crystal  space group  system  method  remark  result
Cu3PtCo4O8  R-3m  -  r²SCAN  -  calculated band-gap energy 0.00 eV
ZnV2O6  Amm2, orthorhombic  -  r²SCAN  doubtful  orientationally averaged effective hole mass (harmonic average) 1.727 m0
TiTa2Ru4Al  P4/mmm, tetragonal  (110) surface plane, 4.4 Å film  r2SCAN+SOC  -  workfunction 4.59 eV
SnTe2  P-3m1, trigonal  (0001) surface plane, 5.7 Å film  HSE06  doubtful  calculated band-gap energy 0.45 eV
FeCu2Al4  I4/mmm, tetragonal  -  rev-vdW-DF2  -  electronic density of states near the Fermi level (within about 0.4 eV) 0.471 states/eV per atom
orthorhombic Cu2ZnSiS4  -  Nb at the Si position, 1 in 4  GGA-PBEsol  -  total spin magnetic moment of the cell 1 μB; maximum site-projected spin moment 0.555 μB
Sr2YCu3O6  P4/mmm, tetragonal  -  HSE06  -  calculated band-gap energy 0.00 eV
Ti2Ni3Cu  P-3m1, trigonal  -  EAM (force field)  -  bulk modulus K 120 GPa
Mg3ZnGa4  P-1, triclinic  neutral Zn-site vacancy, 32-atom cell  GGA-PBEsol  -  electronic density of states near the Fermi level (within about 0.4 eV) 0.371 states/eV per atom
Y5Si3  Fmmm, orthorhombic  Al at the Si position (10-fold site), 1 in 12  PET-OMAD-S (machine-learned potential)  -  ΔE_sub 0.92 eV
HfFeGe  P4/nmm, tetragonal  -  GGA-PBEsol  -  formation energy from the elements -0.60 eV/atom
Mg4ZnSe5  R3m, rhombohedral  (11-20) surface plane, 4.1 Å film  GGA-PBEsol  -  ionization potential (IP) 6.15 eV
CsMg2Zn2As3  Pmmm, orthorhombic  neutral interstitial He, 32-atom cell, from the pure elements  mBEEF  doubtful: it includes the strain energy of another functional's geometry  ΔE_f 0.71 eV
Si2GeSn  P1, triclinic  neutral Ge-on-Si antisite defect (next to 3 Ge and 1 Sn), 32-atom cell, from the pure elements  BEEF-vdW  doubtful: it includes the strain energy of another functional's geometry  ΔE_f -0.11 eV
TaTi2C3  P-3m1, trigonal  (11-20) surface plane, 9.2 Å film  r²SCAN  -  workfunction 3.92 eV
IrCuAl6  P4/mmm  neutral Al vacancy (next to 8 Al and 4 Cu), 32-atom cell, from the pure elements  PET-OMat-S (machine-learned potential)  -  ΔE_f 0.52 eV
YFeGe2  R-3m, rhombohedral  (11-20) surface plane, 4.0 Å film  r²SCAN  not the ground state  electronic density of states near the Fermi level (within about 0.2 eV) 0.581 states/eV per atom; DOS spin polarization near E_F -52.98 %; maximum site-projected spin moment 2.849 μB
Sc2In3N5  R3m, rhombohedral  neutral Sc-site vacancy (site 2 of 2), 30-atom cell  DD-r2SCANH  doubtful: the k-mesh, or the interpolation on it, may be too coarse  calculated largest gap near E_F 0.557 eV; calculated energy gap between occupied and unoccupied states 0.557 eV
Ti2WMoC4  C2/m, monoclinic  (010) surface plane, 6.1 Å film  GGA-PBEsol  -  workfunction 4.25 eV
MgYAg6  C2/m, monoclinic  Lu at the Y position, 1 in 4  r2SCAN+SOC  -  electronic density of states near the Fermi level (within about 0.4 eV) 0.358 states/eV per atom
TaW  P-1, triclinic  (001) surface plane, 9.1 Å film  LDA  -  workfunction 4.95 eV
TiTe2  P63mc, hexagonal  S at the Te position (site 1 of 2), 1 in 16  r2SCAN+D3(BJ)  -  electronic density of states near the Fermi level (within about 0.4 eV) 0.424 states/eV per atom
SrAu2Ag2  I4/mmm  -  r2SCAN+SOC  -  electronic density of states near the Fermi level (within about 0.4 eV) 0.326 states/eV per atom
Cs2ScCoBr6  P-3m1, trigonal  neutral Cs interstitial, 30-atom cell  GGA-PBEsol  doubtful  calculated largest gap near E_F 0.424 eV